First-principles data

Crystal	Space group	Case	Theory	Remark	Result	experiment
Ca6 Hf1 S8	Fm-3m	-	PBEsol	-	m<sub>e</sub>* 0.52 m_e	-
F6 Ni1 Sc1	R-3	-	PBEsol+DMFT	-	theoretical bandgap 4.7 eV	-
Cr1 Mg1 O4	Cmcm	-	PBEsol	-	lowest Γ-point phonon frequency excluding acoustic modes (imaginary reported as negative) 124.7 cm^-1; average lattice thermal conductivity at room temperature 8.114 W m⁻¹ K⁻¹; directionally averaged lattice thermal conductivity at room temperature without isotope scattering 8.181 W m⁻¹ K⁻¹	-
fluorite CdF<sub>2</sub>	-	-	PBEsol	-	cell parameter a 5.393 Å; ρ 6.369 g/cm^3; average nearest-neighbor distance ⟨d<sub>NN</sub>⟩ 2.335 Å	a = 5.411 Å (fluorite), density = 6.33 g/cm³ (298 K)
Na2 Se4 Sn1 Zr1	P2/m	-	PET-OMAD-S (machine-learned potential)	-	Voigt–Reuss–Hill shear modulus 25.50 GPa; isotropic Young's modulus in the Voigt–Reuss–Hill (VRH) scheme 62.56 GPa; Poisson's ratio (Hill) 0.227; longitudinal sound speed in the polycrystalline material 3.848 km/s; transverse acoustic velocity v<sub>T</sub> in polycrystalline form 2.287 km/s; Debye temperature derived from elastic moduli 260.1 K	-
K2CaMgF6	Fm-3m	on the lattice of Rb2CaMgF6	PBEsol	without LO-TO splitting	top zone-centre optical mode 472 cm^-1	-
ScCuSi	P63/mmc	-1.6% biaxial strain in the (0001) plane	r2SCAN	-	DOS within ~0.2 eV of E<sub>F</sub> 0.427 states/eV per atom; strain energy 6.025 meV per atom; half-trace of the in-plane stress tensor (compression negative) -3.716 GPa	-
Cd2 Pb2 Se1 Te3	Pm	-	r2SCAN+rVV10	-	mean atomic volume 34 Å3/atom	-